Calculated properties

- CrHfPt6 (P4/mmm): GGA-PBEsol density of states within about 0.2 eV of the Fermi level 0.981 states/eV per atom, spin polarisation near the Fermi level 56.89 %, largest spin moment on one atom 2.754 μB
- PdPt3In4 (Im-3m), -0.75% uniaxial strain along [110]: r²SCAN+SOC density of states within about 0.2 eV of the Fermi level 0.320 states/eV per atom
- PtCo4Ni3 (Pmm2), +2% biaxial strain in the (010) plane: GGA-PBEsol density of states within about 0.2 eV of the Fermi level 1.188 states/eV per atom, spin polarisation near the Fermi level -71.34 %, largest spin moment on one atom 1.759 μB, energy relative to the unstrained cell 7.605 meV/atom, mean in-plane stress, positive in tension 5.107 GPa
- Cu5AgP (P4/mmm): SOGGA density of states within about 0.2 eV of the Fermi level 0.337 states/eV per atom
- PtSn4 (Ccce), +1.5% shear strain between [010] and [001]: r²SCAN+D3(BJ) density of states within about 0.2 eV of the Fermi level 0.276 states/eV per atom, energy relative to the unstrained cell 0.496 meV/atom, shear stress 0.407 GPa
- AuIn4P2 (C2/m): r²SCAN density of states within about 0.2 eV of the Fermi level 0.341 states/eV per atom
- MnFe5PtCo (Amm2), at 7.5 GPa: TASK density of states within about 0.2 eV of the Fermi level 0.424 states/eV per atom, spin polarisation near the Fermi level -45.14 %, largest spin moment on one atom 3.494 μB
- Cu5Fe (Cmmm): OFR2 density of states within about 0.2 eV of the Fermi level 0.568 states/eV per atom, spin polarisation near the Fermi level -50.47 %, largest spin moment on one atom 2.789 μB
- TaNb2MoC4 (Cm): HSE density of states within about 0.2 eV of the Fermi level 0.192 states/eV per atom
- NbCd3 (Pm-3m): HSE density of states within about 0.2 eV of the Fermi level 0.326 states/eV per atom, mean Fermi velocity 6.450 10⁵ m/s
- MgIrSn2 (Cmcm), +3% uniaxial strain along [001]: LDA density of states within about 0.2 eV of the Fermi level 0.306 states/eV per atom
- L12 PdCu3 (Pm-3m): r²SCAN density of states within about 0.2 eV of the Fermi level 0.365 states/eV per atom, mean Fermi velocity 7.305 10⁵ m/s, shear modulus (Hill average) 53.13 GPa, Young's modulus (Hill average) 144.3 GPa, elastic constant C11 206.7 GPa, elastic constant C12 150.5 GPa